Simulation summary

r²SCAN run on amorphous InGaZnO4 (cooled at 270 K/ps), In atom (bonded to 5 O; 3.66 Å from the defect) at an O vacancy (charge 0; the missing O was bonded to 3 In and 1 Ga; nearest metals In at 1.5 Å, In at 2.1 Å, In at 2.4 Å, Ga at 2.8 Å and In at 3.7 Å) (remark: such values missed their lab check, which had only other elements; a learned potential made the glass) finished: ¹¹⁵In quadrupole coupling C_Q (eQV_zz/h) = 176 MHz, EFG asymmetry parameter η = 0.53
HSE06 on r2SCAN geometries run on a-In–Ga–Zn–O with cation ratio In:Ga:Zn = 3:1:1, O atom (bonded to 1 In and 3 Zn; 3.18 Å from the defect) at an O vacancy (charge 0; the missing O was bonded to 3 In; nearest metals In at 1.7 Å, In at 2.0 Å, In at 2.6 Å, Zn at 3.3 Å and In at 3.6 Å) (remark: such values missed their lab check; a learned potential made the glass) finished: electric quadrupole coupling constant C_Q of the O-17 nucleus = -3.58 MHz
HSE run on w-aluminum nitride, point defect Na_Al, global-minimum configuration found for each charge state (remark: not checked against measurements) finished: ε(-1/-2) − E_VBM at ΔV/V = -1.5% (hydrostatic) = 1.842 eV, ε(-1/-2) − E_VBM at ΔV/V = +1.5% (hydrostatic) = 1.827 eV, (-1/-2) charge transition level above the VBM at -2% biaxial strain in the (001) plane = 2.098 eV, (-1/-2) charge transition level above the VBM at +2% biaxial strain in the (001) plane = 1.570 eV, (-1/-2) charge transition level above the VBM at -1% strain under uniaxial stress along [100], most favorable defect orientation = 1.894 eV, (-1/-2) charge transition level above the VBM at +1% strain under uniaxial stress along [100], most favorable defect orientation = 1.798 eV
r2SCAN+rVV10 run on a 2-atom Ta cluster on Si(100)-(2×1), with one H on each dimer atom, lowest form found, including any reaction with the surface (remark: this method missed its lab check; it reacts with the surface, and a lower structure may well be missing) finished: average adatom–adatom binding energy per atom of the cluster, isolated-adatom reference (positive = attractive) = 0.89 eV, energy per atom relative to the bulk metal = 2.50 eV, average energy per atom needed to remove all atoms of the cluster from the surface to vacuum as free atoms = 5.80 eV
LAK + Landauer transport run on the CsCl-type NiAl(110) / Si-terminated fluorite CoSi2(111) junction, listed from the bottom up, strained by up to 2.8%, each crystal's close-packed rows turned from the last one's by 9° (remark: the same calculation in r2SCAN missed its lab check on sharp joins of pure metals; an idealized interface) finished: Sharvin-corrected specific resistance = 2.76 fΩ m², mean probability of reflection for electrons arriving from the underlying NiAl = 74.5 %, average reflection probability of electrons arriving from the overlying CoSi2 = 68.8 %, ballistic Landauer conductance per unit area = 0.2602 ×10¹⁵ S/m²
rev-vdW-DF2//r2SCAN+rVV10 run on p(2×2) asymmetric-dimer structure of clean Si0.5Ge0.5(100), SiCl4 adsorbed, 1.22 nm² supercell (remark: not checked against measurements; one random arrangement of the alloy) finished: adsorption energy for molecular (undissociated) adsorption, negative if favorable = -0.42 eV
PBEsol on HSE06 geometries run on bixbyite In2O3 in Ia-3, interstitial N, charge +1, spin 1, about C1 symmetry, nucleus: O with 4 In at 2.17 to 2.23 Å, 2.72 Å from the atom with the most spin finished: isotropic ¹⁷O hyperfine constant A_iso = -4.28 MHz, ¹⁷O dipolar hyperfine coupling T (A∥ = a_iso + 2T) = -2.70 MHz, Voronoi spin population of the atom = 0.042 electrons
r2SCAN+rVV10 on r2SCAN geometries run on an extra Ru atom in amorphous HfO2, Fermi level at mid-gap (remark: not checked against measurements; a learned potential made the glass) finished: stable charge state q = 2 e
ωB97M-V//ωB97X-D3(BJ) run on gas-phase dissociation CuCp(PF3) → Cu(PF3) + Cp (remark: not checked against measurements) finished: bond strength (BDE, 0 K) = 3.85 eV
r2SCAN+rVV10 run on TiO2 (rutile), (110) film at +3% biaxial strain, space group Ima2, the ideal rutile cell's axes a ≤ b (remark: not checked against measurements; the cell is polar, so this may be a frozen ferroelectric's response; undoped rutile TiO2 comes out much too soft) finished: P_ionic from formal oxidation states = 8.9 μC/cm2
HSE06 ΔSCF on r2SCAN+rVV10 geometries run on HfO2(-111) (monoclinic, clean surface), surface Hf atom (bonded to 6 O, and to O of the adsorbate; 1.0 Å below the adsorbate-free surface's top heavy atom; one of 2 alike) beside intact adsorbed acetylacetone (enol), adsorbed at a surface density of 0.76 × 10¹⁴ per cm² (remark: its lab check passed, but had no case like this; its calibration, in a metal, may not carry over; at best metastable, as a reacted form is lower; less sure for a transition metal in a compound) finished: Hf 4f7/2 XPS binding energy referred to the vacuum level of the surface before adsorption and calibrated to a single measured peak = 21.63 eV
RPBE ΔSCF on r2SCAN+rVV10 geometries run on bare (110) face of NiAl, N atom (bonded to 2 Ni and 3 Al of the surface) of adsorbed atomic N, adsorbed at a surface density of 1.08 × 10¹⁴ per cm² (remark: its lab check passed, but had no case like this; a bond of the surface opens) finished: BE(N 1s) relative to the Fermi edge with single-line experimental calibration = 396.74 eV
optB88-vdW//PBE0-D3(BJ) run on gas-phase reaction Al(EtCp)Cl2 → AlHCl2 + cyclo[C(CHCH3)CHCHCHCH] (remark: not checked against measurements) finished: reaction enthalpy at 298 K = 156.1 kJ/mol
HSE run on α-quartz silica, O_i-O_i associate, global-minimum configuration found for each charge state (remark: the supercell may bias an open shell's anisotropy; depends on the cell's size; not checked against measurements) finished: formation energy sensitivity to equibiaxial tensile strain in the (001) plane for the defect with charge 0, ∂E_form/∂ε = -165 meV/%, strain derivative of the defect formation energy for uniaxial stress along [100] (tensile strain positive), charge state 0, minimum over defect orientations = -106 meV/%, dE_f/dε for uniaxial stress ∥ [100] (ε > 0 in tension, q = 0, max. over orientations) = -48 meV/%
r2SCAN+rVV10 with PBEsol's Born charges and ε∞ run on strontium orthostannate in P42/ncm, #138 finished: static ε_r (at 0 K) = 14.6
PBE0-D3(BJ) run on gas-phase reaction BiH2Et → BiH2 + Et finished: reactant Bi-C distance to the leaving group = 2.263 angstrom, summed Wiberg-Mayer bond order to the departing ligand = 0.95, reciprocal of the compliance constant of the bond that breaks = 171 N/m, Bader fragment charge of the leaving ligand before dissociation = -0.26 e, vertical electronic dissociation energy (unrelaxed fragments) = 237 kJ/mol
r2SCAN with semicore states run on a-In–Ga–Zn–O with cation ratio In:Ga:Zn = 2:1:1, O atom (bonded to 1 In and 2 Ga at 1.83 to 2.10 Å), undefected host, quenched structure no. 3 (remark: such values missed their lab check; a learned potential made the glass) finished: electric quadrupole coupling constant C_Q of the O-17 nucleus = 5.07 MHz
LAK ΔSCF on r2SCAN geometries run on a-In–Ga–Zn–O with cation ratio In:Ga:Zn = 3:1:2, O atom (of a hydroxyl; neighbours Ga at 1.92 Å (which has 5 O), Zn at 1.94 Å (5 O); H at 0.988 Å; 0.99 Å from the defect) at an O vacancy holding two H (charge +2; as one H on metal and a hydroxyl; the missing O was bonded to 2 In and 1 Ga; nearest metals In at 2.1 Å, In at 2.4 Å, Ga at 2.4 Å, Ga at 3.2 Å and Zn at 3.5 Å) (remark: a learned potential made the glass; without the cell's charged background, about 0.2 eV higher per unit of positive charge) finished: ΔE_B(O 1s) with respect to the pristine-film O average = 1.44 eV
harmonic transition-state theory on rev-vdW-DF2 run on dissociation of Ru(CH3CH(CH2)CH3)Cl(CO)3* into Ru(CH3C(CH2)CH3)Cl(CO)3* and H* on Al-terminated RuAl(100) (remark: this method missed its lab check on barriers; the barrier may be too low, as DFT didn't follow the whole path; a much lower path may exist; no saddle was found on the path) finished: log10 of the rate constant of the forward reaction in s⁻¹ at 200 °C = 0.4, log10 of the rate constant of the forward reaction in s⁻¹ at 300 °C = 2.6, log10 of the rate constant of the forward reaction in s⁻¹ at 400 °C = 4.2, log₁₀(k_−1/s⁻¹), reverse step, per site with θ = 1 for each reacting adsorbate, T = 300 °C = 5.2
HSE06 on r2SCAN geometries run on amorphous gallium zinc oxide with an atomic Ga:Zn ratio of 5:1, O atom (bonded to 3 Ga; 2.62 Å from the defect) at interstitial H (charge +1; as a hydroxyl; nearest metals Ga at 2.3 Å, Ga at 2.4 Å, Zn at 2.4 Å, Ga at 2.7 Å and Ga at 2.8 Å) (remark: such values missed their lab check; a learned potential made the glass) finished: electric quadrupole coupling constant C_Q of the O-17 nucleus = 4.42 MHz
HSE run on ordered Hf0.5Zr0.5O2 in Pc, #7, point defect Fe_i, ordered alloy, lowest-energy configuration along the migration path (remark: a rival form or path lies close; not checked against measurements) finished: relaxation volume of the defect with charge 0 = 10.6 Å3
r²SCAN run on amorphous In-Ga-Zn oxide (In:Ga:Zn = 1:1:2), In atom (bonded to 5 O; to 6 O without the defect; 2.31 Å from the defect) at an O vacancy (charge 0; the missing O was bonded to 1 In and 2 Ga; nearest metals Ga at 1.5 Å, Ga at 1.6 Å, In at 2.3 Å, Zn at 3.1 Å and Ga at 3.4 Å) (remark: such values missed their lab check, which had only other elements; a learned potential made the glass) finished: ¹¹⁵In quadrupole coupling C_Q (eQV_zz/h) = -290 MHz, EFG asymmetry parameter η = 0.73
GGA-PBEsol run on Ta2N in P-3m1, randomly placed Ti atoms on Ta sites, 12.1 per 100 lattice sites, or 18% of the Ta sites finished: shortest Ti–Ti distance = 2.92 angstrom, minimum Ti–N nearest-neighbor distance = 2.08 angstrom, minimum Ti–Ta nearest-neighbor distance = 2.94 angstrom, shortest N–N distance = 2.97 angstrom, minimum N–Ta nearest-neighbor distance = 2.13 angstrom, shortest Ta–Ta distance = 2.90 angstrom
rev-vdW-DF2 run on AlHF2* dissociation to AlHF* + F* on the RhAl(110) surface exposing both Al and Rh finished: Al-F bond length in the transition state (breaking bond) = 3.05 angstrom, magnitude of the imaginary frequency at the transition state in the rigid-slab approximation = 48 cm⁻¹, total net Bader charge of the adsorbed species in the TS geometry = -0.08 e, ZPE correction to the forward barrier = -0.04 eV
PBE0-D3(BJ)//ωB97X-D3(BJ) run on ion-pair production in the gas phase (e + CF3I → CF3⁺ + I⁻ + e) (remark: not checked against measurements) finished: thermochemical threshold E_th(0 K) = 8.33 eV
optB88-vdW//rev-vdW-DF2 run on CH3CH(CH3)NH2 adspecies on the Al termination of CuAl2(001) (theta phase) (remark: the same calculation in rev-vdW-DF2 missed its lab check on binding energies) finished: harmonic-oscillator adsorption free energy at 10 Pa, 200 °C = 0.08 eV, harmonic-oscillator adsorption free energy at 10 Pa, 300 °C = 0.33 eV, harmonic-oscillator adsorption free energy at 10 Pa, 400 °C = 0.58 eV
B2GP-PLYP-D3(BJ)//ωB97X-D3(BJ) run on the gas-phase dissociative electron attachment e⁻ + MeCH=NH → HCNH + CH3⁻, parent molecule: ethanimine (remark: not checked against measurements) finished: thermochemical threshold E_th(0 K) = 3.77 eV
PBEsol + Boltzmann transport with electron-phonon scattering run on rock salt niobium carbide in Fm-3m, #225 (remark: the same calculation in r2SCAN missed its lab check on Hall coefficients for a constant mean free path) finished: weak-field ordinary Hall coefficient at 295 K = -0.545 ×10⁻¹⁰ m³/C, Hall mobility limited by electron-phonon scattering at T = 295 K = 3.0 cm2/V·s
DFT-LDA run on tetragonal (P42/nmc) Hf0.5Zr0.5O2 with La on 12.5% of the cation sites, Ce on 6.25% of the cation sites and compensating vacancies on 3.12% of the O sites, stress-free, one quasi-random Hf13Zr13La4Ce2O62 cell (remark: not checked against measurements; the tetragonal cell is distorted, and is tetragonal only on average) finished: average high-frequency dielectric constant ε_∞ = 5.46
GGA-PBEsol run on perovskite SrTiO3, (001) film clamped to the lattice of BaSnO3, space group Ima2, pseudocubic axes a ≤ b (remark: not checked against measurements; the cell is polar, so this may be a frozen ferroelectric's response; omits the quantum motion that keeps real SrTiO3 non-polar) finished: P_ionic from formal oxidation states = 45.8 μC/cm2
r2SCAN+rVV10 run on t-phase HfO2 (space group P42/nmc) with 6.25 cation% Te, fully relaxed, single Hf30Te2O64 SQS (remark: not checked against measurements; the tetragonal cell is distorted, and is tetragonal only on average) finished: polycrystalline bulk modulus in the Hill approximation = 210 GPa, VRH shear modulus = 64 GPa
PBE0-D3(BJ)//ωB97X-D3(BJ) run on gas-phase protolysis Ru(EtCp)(dmpd) + N2H4 → Ru(NH2NH)(dmpd) + EtCpH, EtCpH: 1-ethylcyclopentadiene, dmpd: 2,4-dimethylpentadienyl (remark: the same calculation in ωB97M-V missed its lab check on transition metals' reaction enthalpies) finished: enthalpy of reaction at 298 K = 187.9 kJ/mol